Simulation summary

* aqueous conversion of [CuI2(H2O)3] (square pyramidal, doublet) to [CuI2(H2O)2] (square planar, doublet), stoichiometry completed with H₂O(l): PBE0-D3(BJ)/SMD//B3LYP-D4 with no outer waters (remark: not checked against measurements) standard Gibbs energy change at 25 °C -0.3 kJ/mol
* aqueous conversion of [Ce(C2H5O7P2)(OH)(H2O)4] (dodecahedral, singlet, ligand bound by 3 phosphoryl O, protonated at alcohol O and phosphoryl O) to [Ce(C2H5O7P2)(OH)(H2O)4] (square antiprismatic, singlet, ligand bound by 1 alcohol O and 2 phosphoryl O, protonated at phosphoryl O ×2), ligand, in any protonation state: 1-hydroxyethane-1,1-diphosphonate: r2SCAN-D4/SMD//B3LYP-D4 with no outer waters (remark: not checked against measurements) standard Gibbs energy change at 25 °C -1.9 kJ/mol
* aqueous conversion of [Ge(C3H2O4)2(OH)(H2O)]⁻ (octahedral, singlet, ligand bound by 4 carboxyl O) to [Ge(C3H2O4)2(OH)]⁻ (trigonal bipyramidal, singlet, ligand bound by 4 carboxyl O), balanced by liquid water; ligand, in any protonation state: malonate: PBE0-D3(BJ)/SMD//B3LYP-D4 with no outer waters (remark: not checked against measurements) standard Gibbs energy change at 25 °C 1.6 kJ/mol
* aqueous conversion of [Ba(C6H5O2)(H2O)8]⁺ (capped square antiprismatic, singlet, ligand bound by 1 phenolic O, protonated at phenolic O) to [Ba(C6H5O2)(H2O)7]⁺ (square antiprismatic, singlet, ligand bound by 1 phenolic O, protonated at phenolic O), balanced by liquid water; ligand, in any protonation state: catecholate: ωB97M-V/SMD//B3LYP-D4 with 12 explicit outer waters and a learned potential's vibrations (remark: not checked against measurements; unsure by about 10 kJ/mol) standard Gibbs energy change at 25 °C 15.0 kJ/mol
* aqueous conversion of [Ge(C4H4O6)(H2O)] (distorted trigonal pyramidal, singlet, ligand bound by 1 alcohol O and 1 carboxyl O, protonated at alcohol O and carboxyl O) to [Ge(C4H5O6)(OH)(H2O)] (seesaw, singlet, ligand bound by 1 alcohol OH and 1 carboxyl O, protonated at alcohol O, carboxyl O and coordinated alcohol O), balanced by liquid water; ligand, in any protonation state: L-tartrate: r2SCAN-D4/SMD//B3LYP-D4 with no outer waters (remark: not checked against measurements) standard Gibbs energy change at 25 °C 23.1 kJ/mol
* aqueous conversion of [Ti(C2H3O3)(OH)(H2O)4]²⁺ (octahedral, singlet, ligand bound by 1 alcohol O, protonated at carboxyl O) to [TiO(C2H4O3)(H2O)4]²⁺ (octahedral, singlet, ligand bound by 1 carboxyl O, protonated at alcohol O and carboxyl O), balanced by liquid water; ligand, in any protonation state: glycolate: LC-ωPBE-D3(BJ)/SMD//B3LYP-D4 with no outer waters (remark: not checked against measurements) standard Gibbs energy change at 25 °C 6.2 kJ/mol
* aqueous conversion of [Fe(C7H4O3)(H2O)4]⁺ (octahedral, sextet, ligand bound by 1 carboxyl O and 1 phenolic O) to [Fe(C7H5O3)(OH)(H2O)4]⁺ (octahedral, sextet, ligand bound by 1 carboxyl O, protonated at phenolic O), balanced by liquid water; ligand, in any protonation state: salicylate: PBE0-D3(BJ)/SMD//B3LYP-D4 with no outer waters (remark: not checked against measurements) standard Gibbs energy change at 25 °C 16.3 kJ/mol
* the aqueous conversion of [Ce(C3H2O4)2(OH)(H2O)2]²⁻ (distorted pentagonal bipyramidal, doublet, ligand bound by 4 carboxyl O) to [Ce(C3H2O4)2(OH)(H2O)3]²⁻ (dodecahedral, doublet, ligand bound by 4 carboxyl O), balanced by liquid water; ligand, in any protonation state: malonate: ωB97M-V/SMD//B3LYP-D4 with no outer waters (remark: not checked against measurements) standard Gibbs energy change at 25 °C 10.7 kJ/mol